We ran HSE06 hybrid DFT on a missing Ti atom (v_{Ti}) in orthorhombic Ba3 O7 Ti2 [#42] (remark: further charges may be stable) and found that its (2+/0) defect level above the top of the valence band is 1.07 eV, its (2+/0) defect level below the bottom of the conduction band is 2.80 eV, its (0/3−) defect level above the top of the valence band is 1.44 eV, its (0/3−) defect level below the bottom of the conduction band is 2.43 eV, its (3−/4−) defect level above the top of the valence band is 1.49 eV and its (3−/4−) defect level below the bottom of the conduction band is 2.38 eV.

When a Sr–Sn defect pair (Sr_{Hf}–Sn_{Hf}) in monoclinic hafnium dioxide [#14] is calculated with HSE06 hybrid DFT (remark: the host may rearrange around Sn_Hf–Sr_Hf(0)), the metastable (0/−) defect level above the top of the valence band is 1.32 eV and the metastable (0/−) defect level below the bottom of the conduction band is 4.36 eV.

We ran r2SCAN meta-GGA on Caᵢ diffusion in rutile germanium oxide (charge state +2) and found that its migration barrier E_m in the [0 0 1] direction is 0.27 eV and its upper bound on the 3D migration barrier is 1.15 eV.

We ran DD-RSH-CAM on a La substitutional on Sr (La_{Sr}) in orthorhombic ordered Ba₀.₂₅Sr₀.₇₅O [#65] (site 2b at 0.5 0 0) and found that its (+/0) defect level above the top of the valence band is 5.63 eV and its (+/0) defect level below the bottom of the conduction band is 0.01 eV.